Calculated properties

Q: What does r2SCAN give for CaHf27Zr26N54 (P-1)?
A: The formation energy is -1.92 eV per atom.

Q: What does r2SCAN+rVV10 give for monoclinic CuGa3Hf3 (C2/m)?
A: The bulk modulus is 141 GPa.

Task: estimate the r2SCAN result for monoclinic LiTe8Zr4 (C2/m).
Answer: volume 30.5 Å³ per atom

Q: What does r2SCANh give for monoclinic InLu7O32Ta8 (C2)?
A: The formation energy is -3.43 eV per atom.

Q: What does r2SCAN give for orthorhombic nickel germanide?
A: The density is 8.21 g/cm³, the energy above competing phases is -38 meV/atom, the cohesive energy is 4.52 eV/atom and the states at Fermi level is 0.29 per eV per atom.

Q: What does the study of a defect (r2SCAN+rVV10, against HSE06's band edges) give for V on In's site in luzonite-type In3GaAs4 (P-43m)?
A: The defect's formation energy in mid-gap, under the growth that favours it is 1.34 eV.

Q: What does r2SCAN+rVV10 give for monoclinic Ca8Mn15NiSb16 (Cm)?
A: The volume is 25.6 Å³ per atom.

Q: What does r2SCAN+U give for rhombohedral Ni7O21Sr9 (R-3c)?
A: The bulk modulus is 117 GPa.

Q: What does PBEsol give for Ti2In3 (P4/m)?
A: The formation energy is -0.17 eV per atom.

Q: What does G0W0@r2SCAN, before the exciton give for tetragonal O10SnTi4 (P4_2/mnm)?
A: The calculated band gap by G0W0, before the exciton is 3.52 eV.

Task: estimate the r2SCAN+rVV10 result for trigonal Ag2CaSe2 (P-3m1).
Answer: calculated band gap 1.02 eV

Q: What does r2SCAN give for sulvanite-type copper tantalum telluride?
A: The formation energy is -0.33 eV per atom.